Simulation summary

Task: estimate the DFT-r2SCAN result for Na2H6SeSO10 [#1].
Answer: Voigt–Reuss–Hill shear modulus 12.95 GPa, Hill Young's modulus EH 33.62 GPa, enthalpy of mixing ΔH_mix from the Cc end members NaH3SO5 and NaH3SeO5 0.535 meV atom⁻¹, ν (Hill average) 0.298, longitudinal wave velocity of the polycrystalline aggregate 4.314 km s⁻¹ and shear sound speed (polycrystalline) 2.313 km s⁻¹

Q: What does MACE-MPA-0 (machine-learned potential) give for Ni2CuAl3 [#65]?
A: The Voigt–Reuss–Hill shear modulus is 56.37 GPa and the Hill Young's modulus EH is 151.1 GPa.

Task: estimate the Stillinger-Weber (force field) result for Cd2ZnHgTe4 [#8].
Answer: Voigt–Reuss–Hill shear modulus 18.64 GPa, Hill Young's modulus EH 49.15 GPa, Γ-point frequency of the computational cell's topmost phonon branch 255.6 cm-1, enthalpy of mixing ΔH_mix from the Cm end members CdHgTe2 and CdZnTe2 3.212 meV atom⁻¹, ν (Hill average) 0.318 and longitudinal wave velocity of the polycrystalline aggregate 3.304 km s⁻¹

Q: What does DFT-PBE give for Na3Ag2Cl5 [#12]?
A: The Voigt–Reuss–Hill shear modulus is 10.19 GPa, the Hill Young's modulus EH is 27.48 GPa, the ν (Hill average) is 0.348, the longitudinal wave velocity of the polycrystalline aggregate is 3.585 km s⁻¹ and the shear sound speed (polycrystalline) is 1.732 km s⁻¹.

Q: What does PET-OMat-S (machine-learned potential) give for CuSn4 [#68]?
A: The Voigt–Reuss–Hill shear modulus is 15.05 GPa, the Hill Young's modulus EH is 40.61 GPa, the ν (Hill average) is 0.349, the longitudinal wave velocity of the polycrystalline aggregate is 3.014 km s⁻¹, the shear sound speed (polycrystalline) is 1.451 km s⁻¹ and the θD from elastic constants is 166.1 K.

Q: What does PET-OMAD-S (machine-learned potential) give for Cs3KCl2I2 [#139]?
A: The Voigt–Reuss–Hill shear modulus is 5.67 GPa, the Hill Young's modulus EH is 14.87 GPa, the Γ-point frequency of the computational cell's topmost phonon branch is 140.4 cm-1, the ν (Hill average) is 0.312, the longitudinal wave velocity of the polycrystalline aggregate is 2.481 km s⁻¹ and the shear sound speed (polycrystalline) is 1.296 km s⁻¹.

Q: What does MACE-MPA-0 (machine-learned potential) give for W2MoSi6 [#21]?
A: The Voigt–Reuss–Hill shear modulus is 187.4 GPa, the Hill Young's modulus EH is 466.1 GPa, the ν (Hill average) is 0.244, the longitudinal wave velocity of the polycrystalline aggregate is 7.974 km s⁻¹, the shear sound speed (polycrystalline) is 4.642 km s⁻¹ and the θD from elastic constants is 645.3 K.

Q: What does PET-MAD-S 1.6+D3(BJ) (machine-learned potential) give for Sb2SeSI2 [#26]?
A: The Voigt–Reuss–Hill shear modulus is 10.15 GPa, the Hill Young's modulus EH is 26.05 GPa, the Γ-point frequency of the computational cell's topmost phonon branch is 306.7 cm-1, the enthalpy of mixing ΔH_mix from the Pnma end members SbSeI and SbSI is 4.337 meV atom⁻¹ and the ν (Hill average) is 0.283.

Q: What does PET-OMat-S (machine-learned potential) give for CsRbAgInCl6 [#216]?
A: The Voigt–Reuss–Hill shear modulus is 8.88 GPa, the Hill Young's modulus EH is 23.81 GPa, the Γ-point frequency of the computational cell's topmost phonon branch is 259.5 cm-1, the ν (Hill average) is 0.340, the longitudinal wave velocity of the polycrystalline aggregate is 3.175 km s⁻¹ and the shear sound speed (polycrystalline) is 1.563 km s⁻¹.

Task: estimate the PET-OMat-S (machine-learned potential) result for galena (PbS) [Fm-3m].
Answer: Voigt–Reuss–Hill shear modulus 26.40 GPa, Hill Young's modulus EH 67.14 GPa, second-order elastic constant C11 120.8 GPa, second-order elastic constant C12 13.08 GPa, second-order elastic constant C44 15.66 GPa and ν (Hill average) 0.272
When it is measured, the shear modulus is 32.6 GPa (galena, 293 K), the Young's modulus is 70.2 GPa (rock salt, ultrasonic sound velocity), the C11 is 127 GPa (rock salt, 300 K), the C12 is 29.8 GPa (cubic), the C44 is 24.8 GPa (cubic) and the Poisson's ratio is 0.28 (rock salt, ultrasonic sound velocity).

Q: What does PET-OMat-S (machine-learned potential) give for Fe4CoNi2 [R-3m]?
A: The Voigt–Reuss–Hill shear modulus is 47.88 GPa, the Hill Young's modulus EH is 131.1 GPa, the second-order elastic constant C11 is 284.8 GPa, the second-order elastic constant C12 is 129.5 GPa, the second-order elastic constant C13 is 83.93 GPa and the second-order elastic constant C33 is 332.1 GPa.

Q: What does PET-OMat-S+D3(BJ) (machine-learned potential) give for TiSiC2 [#186]?
A: The Voigt–Reuss–Hill shear modulus is 77.12 GPa, the Hill Young's modulus EH is 203.1 GPa, the second-order elastic constant C11 is 334.9 GPa, the second-order elastic constant C12 is 110.2 GPa, the second-order elastic constant C13 is 129.7 GPa and the second-order elastic constant C33 is 262.6 GPa.